DFT results

## ordered In0.75Al0.25N (space group R3m)
r²SCAN results
lowest ω_opt(Γ) (< 0 if imaginary): 64.71 cm^-1

## C1 Se2 (space group Cmce), at p = 3 GPa
PET-OMAD-S+D3(BJ) (machine-learned potential) results
remark: doubtful: it relaxed to a cell whose proportions differ from the given one's by over 8%
lowest ω_opt(Γ) (< 0 if imaginary): 53.81 cm^-1

## Al3 Cu4 Ti1 (space group I4/mmm)
HSE06 results
remark: doubtful: it relaxed to a cell whose proportions differ from the given one's by over 8%
lowest ω_opt(Γ) (< 0 if imaginary): 97.80 cm^-1

## ordered In0.25Ga0.75N (space group Pmm2)
GGA-PBEsol results
lowest ω_opt(Γ) (< 0 if imaginary): 110.0 cm^-1

## Sr4Pt (space group P2/m)
HSE06 results
lowest ω_opt(Γ) (< 0 if imaginary): 33.48 cm^-1

## K1 Rh1 S2 (space group P-3m1)
r²SCAN results
lowest ω_opt(Γ) (< 0 if imaginary): 106.5 cm^-1
average ε_∞: 8.506
mean long-wavelength refractive index: 2.917

## Ge2 Mg3 Pt1 Zn3 (space group P-62m)
GGA-PBEsol results
lowest ω_opt(Γ) (< 0 if imaginary): 81.91 cm^-1
ab-plane electron-phonon resistivity at 300 K: 16.69 uOhm cm
phonon resistivity ρ_ph parallel to c at T = 300 K: 9.952 uOhm cm
EPC constant λ: 0.395
electronic mean free path at T = 300 K: 11.70 nm

## orthorhombic SiS2 (space group Ibam), -1.5% uniaxial strain along [100]
rVV10 results
lowest ω_opt(Γ) (< 0 if imaginary): 85.53 cm^-1

## S2 Se4 Zr3 (space group R3), uniaxial strain ε = +1% along [0001]
PET-OMat-S+D3(BJ) (machine-learned potential) results
lowest ω_opt(Γ) (< 0 if imaginary): 70.10 cm^-1

## ordered Ta1.5Nb0.5Mo (space group P4/mmm)
GGA-PBEsol results
lowest ω_opt(Γ) (< 0 if imaginary): 60.14 cm^-1

## Hf1 Ir2 Sc3 (space group Fmm2)
r²SCAN results
lowest ω_opt(Γ) (< 0 if imaginary): 99.39 cm^-1

## NaK3TiS4 (space group P-43m)
GGA-PBEsol results
lowest ω_opt(Γ) (< 0 if imaginary): -72.55 cm^-1
average ε_∞: 2.659
mean long-wavelength refractive index: 1.631
birefringence Δn (n_e − n_o): 0.000

## As3 Be1 Cd1 Sb1 Sn2 (space group Cm), -3.6% (001) biaxial strain, out-of-plane dimension fixed
SevenNet-0 (machine-learned potential) results
lowest ω_opt(Γ) (< 0 if imaginary): 35.15 cm^-1

## B1 Na2 O4 Sc1 (space group I-4)
GGA-PBEsol results
lowest ω_opt(Γ) (< 0 if imaginary): 125.8 cm^-1

## C1 Ge3 Sn1 Zr3 (space group P3m1)
GGA-PBEsol results
lowest ω_opt(Γ) (< 0 if imaginary): -74.02 cm^-1

## Al4 Au1 Ga1 Sc1 (space group P4/mmm)
HSE06 results
lowest ω_opt(Γ) (< 0 if imaginary): 84.27 cm^-1

## ordered Ba2Sn0.5Si0.5O4 (space group Pm)
GGA-PBEsol results
lowest ω_opt(Γ) (< 0 if imaginary): -41.98 cm^-1
average ε_∞: 3.575
mean long-wavelength refractive index: 1.891

## Ge2 Si1 Ta3 Ti3 (space group P-62m)
PET-OMat-S (machine-learned potential) results
lowest ω_opt(Γ) (< 0 if imaginary): 108.7 cm^-1

## Al4NP2As (space group Amm2)
r²SCAN results
lowest ω_opt(Γ) (< 0 if imaginary): 85.44 cm^-1

## ordered IrPTe0.75S0.25 (space group R3), under biaxial strain of -3% in the (0001) plane
r²SCAN results
lowest ω_opt(Γ) (< 0 if imaginary): 118.5 cm^-1

## Cd1 K2 S4 Sn1 (space group I-42m), at p = 1.5 GPa
GGA-PBEsol results
lowest ω_opt(Γ) (< 0 if imaginary): 68.66 cm^-1
average ε_∞: 5.381
mean long-wavelength refractive index: 2.320
birefringence Δn (n_e − n_o): 0.312

## BeCd2ZnSe4 (space group R3m)
GGA-PBEsol results
lowest ω_opt(Γ) (< 0 if imaginary): 27.50 cm^-1

## Ag2BiGaS4 (space group I-4)
r²SCAN results
lowest ω_opt(Γ) (< 0 if imaginary): 19.19 cm^-1
average ε_∞: 7.173
mean long-wavelength refractive index: 2.678

## Al1 Hf1 Se1 (space group P4/nmm)
GGA-PBEsol results
lowest ω_opt(Γ) (< 0 if imaginary): 81.96 cm^-1